First-principles data

| Compound | Space group | Functional | Remark | Undoped conductivity over relaxation time (300 K) [×10¹⁸ per Ω m s] | Undoped conductivity over relaxation time (600 K) [×10¹⁸ per Ω m s] | Undoped conductivity over relaxation time (900 K) [×10¹⁸ per Ω m s] |
|---|---|---|---|---|---|---|
| HfCuGe | No. 139 | r²SCAN + SOC | The undoped crystal's own electrons and holes change the coefficient by 10 μV/K or more up to 10²¹ per cm³ at 300 K, up to 10²¹ at 600 K and up to 10²¹ at 900 K, and the second set's often at heavier doping and lower temperature too. Those values hang on the overlap, and on giving electrons and holes the same relaxation time. HSE06 gives these bands no gap | 380 | 380 | 380 |